Simulation summary

triclinic Hf2ON2 in P1 by HSE06 hybrid DFT → formation energy -2.3 eV per atom
In5Ge in Cmmm by r2SCAN meta-GGA → formation energy 0.1 eV per atom